Task: estimate the PBEsol on r2SCAN+rVV10 geometries result for the short-circuited WN(0001)/Pca2_1-ZrO₂(111)/WN(0001) heterostructure with each electrode terminated by its W plane (6-cation-layer monodomain film, abrupt interfaces, NiAs-type WN electrodes strained to match, cubic fluorite as the polarization reference) (remark: the same calculation in r2SCAN+rVV10 missed its lab check; includes any change in the interface's bonding).
Answer: ΔΦ_B for electrons (P away from electrode − P toward electrode) -0.54 eV

Task: estimate the RPBE on r2SCAN+rVV10 geometries result for a short-circuited Ru(0001)/wurtzite AlN(0001)/Ru(0001) capacitor (10 cation planes thick, hcp Ru strained to fit the film, abrupt single-domain model) (remark: the same calculation in r2SCAN+rVV10 missed its lab check; sensitive to the k-mesh; includes any change in the interface's bonding).
Answer: ΔΦ_B for electrons (P away from electrode − P toward electrode) -0.20 eV

Q: What does PBEsol on r2SCAN+rVV10 geometries give for a short-circuited metal-insulator-metal stack (metal: Pt(111), insulator: wurtzite AlN(0001)) (monodomain ferroelectric 8 cation layers thick, fcc Pt constrained to its in-plane lattice, abrupt interfaces) (remark: the same calculation in r2SCAN+rVV10 missed its lab check; an electrode reconstructed; includes any change in the interface's bonding)?
A: The ΔΦ_B for electrons (P away from electrode − P toward electrode) is 0.03 eV.

Task: estimate the LDA on r2SCAN+rVV10 geometries result for a shorted capacitor of wurtzite AlN (0001) between N-ended TiN(111) electrodes (8 cation planes thick, rock-salt TiN strained to fit the film, abrupt single-domain model) (remark: the same calculation in r2SCAN+rVV10 missed its lab check; an electrode reconstructed; sensitive to the k-mesh; includes any change in the interface's bonding).
Answer: ΔΦ_B for electrons (P away from electrode − P toward electrode) -0.36 eV

Q: What does RPBE on r2SCAN+rVV10 geometries give for a zero-bias MIM junction of FE Hf₀.₅Zr₀.₅O₂(001) (Pca2_1) with W(110) on both sides (film: ordered alloy of 8 cation planes, biaxial strain: -1%, electrodes: bcc W strained to the film, interfaces: abrupt, single domain, P reference: cubic fluorite) (remark: the same calculation in r2SCAN+rVV10 missed its lab check; includes any change in the interface's bonding)?
A: The ΔΦ_B for electrons (P away from electrode − P toward electrode) is -0.20 eV.

Task: estimate the PBEsol on r2SCAN+rVV10 geometries result for a zero-bias MIM junction of FE Hf₀.₅Zr₀.₅O₂(001) (Pca2_1) with Mo(110) on both sides (8 cation planes thick, ordered alloy, bcc Mo strained to fit the film, abrupt single-domain model, polarization counted from cubic fluorite, with 1/2 H added for each outermost cation at its top interface, at the top electrode) (remark: the same calculation in r2SCAN+rVV10 missed its lab check; includes any change in the interface's bonding).
Answer: ΔΦ_B for electrons (P away from electrode − P toward electrode) -0.23 eV

Task: estimate the r2SCAN+rVV10 result for a shorted capacitor of wurtzite Al0.67Sc0.33N (0001) on Pt(111) and under Ti-ended TiN(111) (8 cation planes thick, ordered alloy with zigzag chains of the rarer cation, fcc Pt and rock-salt TiN strained to fit the film, abrupt single-domain model, at the top electrode) (remark: this method missed its lab check; the top electrode is strained by up to 5.6%; includes any change in the interface's bonding).
Answer: ΔΦ_B for electrons (P away from electrode − P toward electrode) -1.04 eV, change in electron Schottky barrier height on polarization reversal, scaled to a thick film (P away from minus toward the electrode) -0.99 eV and effective interfacial screening length -0.041 angstrom

Task: estimate the LDA on r2SCAN+rVV10 geometries result for a shorted capacitor of polar (Pca21) Hf0.5Zr0.5O2 (001) between Ti-ended TiN(111) electrodes (8 cation planes thick, ordered alloy, rock-salt TiN strained to fit the film, abrupt single-domain model, polarization counted from cubic fluorite, with 1 O added for each outermost cation at its top interface, at the bottom electrode) (remark: the same calculation in r2SCAN+rVV10 missed its lab check; a band edge is near the Fermi level in r2SCAN+rVV10, so carriers may spill into the film; includes any change in the interface's bonding).
Answer: ΔΦ_B for electrons (P away from electrode − P toward electrode) 0.35 eV

Task: estimate the RPBE on r2SCAN+rVV10 geometries result for a shorted capacitor of wurtzite Al0.67Sc0.33N (0001) between W(110) electrodes (6 cation planes thick, ordered alloy with zigzag chains of the rarer cation, bcc W strained to fit the film, abrupt single-domain model) (remark: the same calculation in r2SCAN+rVV10 missed its lab check; the film is so thin that its interfaces distort its middle; includes any change in the interface's bonding).
Answer: ΔΦ_B for electrons (P away from electrode − P toward electrode) -0.59 eV

Task: estimate the r2SCAN+rVV10 result for a shorted capacitor of tetragonal (P4mm) PbTiO3 (001) between RuO2-ended SrRuO3(001) electrodes (17 cation planes thick, ending in PbO, cubic perovskite SrRuO3 strained to fit the film, abrupt single-domain model, with Sr in place of all the outermost cations at its top interface, at the top electrode) (remark: this method missed its lab check; carriers spilled into the film in r2SCAN+rVV10, so barriers and fields reflect a pinned band edge, not the interface; sensitive to spin; a band edge is near the Fermi level in r2SCAN+rVV10, so carriers may spill into the film; includes any change in the interface's bonding).
Answer: ΔΦ_B for electrons (P away from electrode − P toward electrode) 1.97 eV, change in electron Schottky barrier height on polarization reversal, scaled to a thick film (P away from minus toward the electrode) 3.56 eV and effective interfacial screening length 0.172 angstrom

Task: estimate the r2SCAN+rVV10 result for a shorted capacitor of wurtzite Al0.67Sc0.33N (0001) on Ti-ended TiN(111) and under Ru(0001) (8 cation planes thick, ordered alloy with zigzag chains of the rarer cation, rock-salt TiN and hcp Ru strained to fit the film, abrupt single-domain model, at the top electrode) (remark: this method missed its lab check; the bottom electrode is strained by up to 5.6%; includes any change in the interface's bonding).
Answer: ΔΦ_B for electrons (P away from electrode − P toward electrode) -0.01 eV, change in electron Schottky barrier height on polarization reversal, scaled to a thick film (P away from minus toward the electrode) -0.01 eV and effective interfacial screening length 0.000 angstrom

Task: estimate the PBEsol with a finer k-mesh on r2SCAN+rVV10 geometries result for a tetragonal P4mm PbZr₀.₅Ti₀.₅O₃(001) ferroelectric capacitor with Cu(001) electrodes under short-circuit boundary conditions (17 cation planes thick, ending in PbO, ordered alloy, fcc Cu strained to fit the film, single domain) (remark: the same calculation in r2SCAN+rVV10 missed its lab check; an interface reacted; includes any change in the interface's bonding).
Answer: ΔΦ_B for electrons (P away from electrode − P toward electrode) 0.13 eV

Task: estimate the spin-polarized r2SCAN+rVV10 on geometries relaxed without spin result for a short-circuited thin-film capacitor of (001)-oriented P4mm BaTiO₃ contacted by the RuO₂ planes of two SrRuO₃(001) electrodes (monodomain ferroelectric of 17 cation planes with BaO terminations, cubic-perovskite-type SrRuO₃ epitaxially strained to it, atomically sharp interfaces) (remark: the same calculation in r2SCAN+rVV10 missed its lab check; sensitive to spin; includes any change in the interface's bonding).
Answer: ΔΦ_B for electrons (P away from electrode − P toward electrode) 0.71 eV

Task: estimate the spin-polarized r2SCAN+rVV10 on geometries relaxed without spin result for a VN(001)/P4mm-PbTiO₃(001)/VN(001) capacitor under short-circuit boundary conditions (17 cation planes thick, ending in PbO, rock-salt VN strained to fit the film, abrupt single-domain model) (remark: the same calculation in r2SCAN+rVV10 missed its lab check; the electrode is strained by up to 5.3%; carriers spilled into the film in r2SCAN+rVV10, so barriers and fields reflect a pinned band edge, not the interface; includes any change in the interface's bonding).
Answer: ΔΦ_B for electrons (P away from electrode − P toward electrode) -0.07 eV

Q: What does PBEsol on r2SCAN+rVV10 geometries give for a shorted capacitor of polar (Pca21) HfO2 (001) between Si-ended WSi2(001) electrodes (8 cation planes thick, tetragonal WSi2 strained to fit the film, abrupt single-domain model, polarization counted from cubic fluorite) (remark: the same calculation in r2SCAN+rVV10 missed its lab check; includes any change in the interface's bonding)?
A: The ΔΦ_B for electrons (P away from electrode − P toward electrode) is -0.61 eV.

Task: estimate the TASK on r2SCAN+rVV10 geometries result for a zero-bias MIM junction of FE Hf₀.₅Zr₀.₅O₂(111) (Pca2_1) with Ru(0001) on both sides (6 cation planes thick, ordered alloy, hcp Ru strained to fit the film, abrupt single-domain model, polarization counted from cubic fluorite, with Al in place of all the outermost cations and 1/2 O removed for each outermost cation at its top interface, at the top electrode) (remark: the same calculation in r2SCAN+rVV10 missed its lab check; includes any change in the interface's bonding).
Answer: ΔΦ_B for electrons (P away from electrode − P toward electrode) 0.16 eV

Q: What does spin-polarized r2SCAN+rVV10 on geometries relaxed without spin give for the short-circuited MoN(0001)/Pca2_1-ZrO₂(001)/MoN(0001) heterostructure with each electrode terminated by its N plane (8-cation-layer monodomain film, abrupt interfaces, NiAs-type MoN electrodes strained to match, cubic fluorite as the polarization reference) (remark: the same calculation in r2SCAN+rVV10 missed its lab check; the electrode is strained by up to 7.6%; an electrode reconstructed; includes any change in the interface's bonding)?
A: The ΔΦ_B for electrons (P away from electrode − P toward electrode) is -1.48 eV.

Q: What does r2SCAN+rVV10 give for a tetragonal P4mm PbTiO₃(001) ferroelectric capacitor with Pt(001) electrodes under short-circuit boundary conditions (17 cation planes thick, ending in PbO, fcc Pt strained to fit the film, abrupt single-domain model, with Ca in place of all the outermost cations at its top interface, at the top electrode) (remark: this method missed its lab check; carriers spilled into the film in r2SCAN+rVV10, so barriers and fields reflect a pinned band edge, not the interface; includes any change in the interface's bonding)?
A: The ΔΦ_B for electrons (P away from electrode − P toward electrode) is 1.96 eV, the change in electron Schottky barrier height on polarization reversal, scaled to a thick film (P away from minus toward the electrode) is 2.62 eV and the effective interfacial screening length is 0.126 angstrom.

Task: estimate the LDA on r2SCAN+rVV10 geometries result for a shorted capacitor of wurtzite Al0.67Sc0.33N (0001) between Al(111) electrodes (8 cation planes thick, ordered alloy with zigzag chains of the rarer cation, fcc Al strained to fit the film, abrupt single-domain model) (remark: the same calculation in r2SCAN+rVV10 missed its lab check; an electrode reconstructed; includes any change in the interface's bonding).
Answer: ΔΦ_B for electrons (P away from electrode − P toward electrode) -0.12 eV

Q: What does PBEsol with a finer k-mesh on r2SCAN+rVV10 geometries give for a zero-bias MIM junction of FE HfO₂(001) (Pca2_1) with Hf(0001) on both sides (hcp hafnium constrained to the film's in-plane cell, film 8 cationic layers thick, one domain, sharp interfaces, polarization defined against the cubic fluorite parent) (remark: the same calculation in r2SCAN+rVV10 missed its lab check; the electrode is strained by up to 5.6%; includes any change in the interface's bonding)?
A: The ΔΦ_B for electrons (P away from electrode − P toward electrode) is -0.43 eV.

Q: What does PBEsol with a finer k-mesh on r2SCAN+rVV10 geometries give for a shorted capacitor of polar (Pca21) Hf0.5Zr0.5O2 (001) on Ti-ended TiN(111) and under W(110) (8 cation planes thick, ordered alloy, rock-salt TiN and bcc W strained to fit the film, abrupt single-domain model, polarization counted from cubic fluorite, at the top electrode) (remark: the same calculation in r2SCAN+rVV10 missed its lab check; includes any change in the interface's bonding)?
A: The ΔΦ_B for electrons (P away from electrode − P toward electrode) is -0.49 eV.

Task: estimate the PBEsol with a finer k-mesh on r2SCAN+rVV10 geometries result for the short-circuited ZrN(111)/Pca2_1-HfO₂(001)/ZrN(111) heterostructure with each electrode terminated by its N plane (abrupt monodomain MFM stack, ferroelectric of 8 cation layers, rs-ZrN strained to its lattice, P with respect to cubic fluorite) (remark: the same calculation in r2SCAN+rVV10 missed its lab check; the electrode is strained by up to 6.9%; an electrode reconstructed; includes any change in the interface's bonding).
Answer: ΔΦ_B for electrons (P away from electrode − P toward electrode) -1.14 eV

Q: What does TASK on r2SCAN+rVV10 geometries give for a shorted capacitor of tetragonal (P4mm) BaTiO3 (001) between Pt(001) electrodes (17 cation planes thick, ending in BaO, fcc Pt strained to fit the film, abrupt single-domain model) (remark: the same calculation in r2SCAN+rVV10 missed its lab check; includes any change in the interface's bonding)?
A: The ΔΦ_B for electrons (P away from electrode − P toward electrode) is -0.51 eV.

Task: estimate the LDA on r2SCAN+rVV10 geometries result for a short-circuited MIM structure (insulator: wurtzite AlN(0001), electrodes: RuAl(110)) (film thickness 8 cation planes, CsCl-structured RuAl strained in-plane to match the film, atomically sharp interfaces, single-domain state) (remark: the same calculation in r2SCAN+rVV10 missed its lab check; the electrode is strained by up to 6.2%; an electrode reconstructed; includes any change in the interface's bonding).
Answer: ΔΦ_B for electrons (P away from electrode − P toward electrode) -0.28 eV

Q: What does PBEsol with a finer k-mesh on r2SCAN+rVV10 geometries give for a short-circuited metal-insulator-metal stack (metal: Ni(111), insulator: wurtzite AlN(0001)) (monodomain ferroelectric 8 cation layers thick, fcc Ni constrained to its in-plane lattice, abrupt interfaces) (remark: the same calculation in r2SCAN+rVV10 missed its lab check; includes any change in the interface's bonding)?
A: The ΔΦ_B for electrons (P away from electrode − P toward electrode) is -0.23 eV.

Task: estimate the PBEsol with a finer k-mesh on r2SCAN+rVV10 geometries result for a shorted MIM structure with TaN(001) plates and a (001)-oriented Pca2_1 HfO₂ insulator (abrupt monodomain MFM stack, ferroelectric of 8 cation layers, rs-TaN strained to its lattice, P with respect to cubic fluorite) (remark: the same calculation in r2SCAN+rVV10 missed its lab check; the electrode is strained by up to 6.4%; an electrode reconstructed; includes any change in the interface's bonding).
Answer: ΔΦ_B for electrons (P away from electrode − P toward electrode) 0.68 eV

Task: estimate the TASK on r2SCAN+rVV10 geometries result for a thin-film Al₀.₆₇Sc₀.₃₃N(0001) capacitor (wurtzite phase, SrO-terminated SrNbO₃(001) electrodes, short-circuited) (8 cation planes thick, ordered alloy with zigzag chains of the rarer cation, cubic perovskite SrNbO3 strained to fit the film, abrupt single-domain model) (remark: the same calculation in r2SCAN+rVV10 missed its lab check; an electrode reconstructed; carriers spilled into the film in r2SCAN+rVV10, so barriers and fields reflect a pinned band edge, not the interface; includes any change in the interface's bonding).
Answer: ΔΦ_B for electrons (P away from electrode − P toward electrode) 2.72 eV

Q: What does r2SCAN+rVV10 give for the short-circuited WN(0001)/Pca2_1-HfO₂(001)/WN(0001) heterostructure with each electrode terminated by its W plane (8-cation-layer monodomain film, abrupt interfaces, NiAs-type WN electrodes strained to match, cubic fluorite as the polarization reference) (remark: this method missed its lab check; the electrode is strained by up to 6.7%; includes any change in the interface's bonding)?
A: The ΔΦ_B for electrons (P away from electrode − P toward electrode) is -0.41 eV, the change in electron Schottky barrier height on polarization reversal, scaled to a thick film (P away from minus toward the electrode) is -0.38 eV and the effective interfacial screening length is -0.031 angstrom.

Task: estimate the RPBE on r2SCAN+rVV10 geometries result for a zero-bias MIM junction of FE HfO₂(001) (Pca2_1) with Ru(0001) on both sides (hcp ruthenium constrained to the film's in-plane cell, film 8 cationic layers thick, one domain, sharp interfaces, polarization defined against the cubic fluorite parent) (remark: the same calculation in r2SCAN+rVV10 missed its lab check; the electrode is strained by up to 6.4%; includes any change in the interface's bonding).
Answer: ΔΦ_B for electrons (P away from electrode − P toward electrode) -0.20 eV

Q: What does spin-polarized r2SCAN+rVV10 on geometries relaxed without spin give for a shorted capacitor of tetragonal (P4mm) BaTiO3 (001) between Ru-ended RuAl(001) electrodes (16 cation planes thick, ending in TiO2 below and BaO above, CsCl-type RuAl strained to fit the film, abrupt single-domain model, at the top electrode) (remark: the same calculation in r2SCAN+rVV10 missed its lab check; the electrode is strained by up to 5.9%; carriers spilled into the film in r2SCAN+rVV10, so barriers and fields reflect a pinned band edge, not the interface; includes any change in the interface's bonding)?
A: The ΔΦ_B for electrons (P away from electrode − P toward electrode) is 0.03 eV.

Q: What does PBEsol on r2SCAN+rVV10 geometries give for a short-circuited NiSi₂(111)/ZrO₂(111)/NiSi₂(111) capacitor with a ferroelectric Pca2_1 film and Si-terminated electrodes (6 cation layers, fluorite (C1) NiSi₂ pseudomorphic to the film, single ferroelectric domain, abrupt junctions, P relative to centrosymmetric cubic fluorite) (remark: the same calculation in r2SCAN+rVV10 missed its lab check; the electrode is strained by up to 5.6%; includes any change in the interface's bonding)?
A: The ΔΦ_B for electrons (P away from electrode − P toward electrode) is -0.35 eV.

Task: estimate the RPBE on r2SCAN+rVV10 geometries result for a short-circuited MIM structure (insulator: wurtzite AlN(0001), electrodes: VN(001)) (8 cation monolayers, single-domain state, abrupt contacts to rs-VN strained onto the film) (remark: the same calculation in r2SCAN+rVV10 missed its lab check; the electrode is strained by up to 7.3%; an electrode reconstructed; sensitive to spin; includes any change in the interface's bonding).
Answer: ΔΦ_B for electrons (P away from electrode − P toward electrode) -0.11 eV